Calculated properties

1. La2Pt4Al3Si [P-4m2]: r2SCAN+rVV10 DOS within ~0.4 eV of EF 0.558 states/eV per atom
2. Ga₃V₄Ta [Immm, #71]: PET-OMat-S (machine-learned potential) E_form -0.16 eV/atom
3. silver gallium telluride [R3m, #160]: hybrid DFT (HSE06) (remark: doubtful: it includes the strain energy of another functional's geometry) E_form -0.29 eV/atom [experimental value: AgGaTe2 (I-42d): formation enthalpy -119.6 kJ/mol (298 K, EMF)]
4. ZnHgBe₂S₄ [Cm, #8], (010)-oriented surface, thickness t = 3.7 Å: hybrid DFT (HSE06) calculated band gap Eg 4.03 eV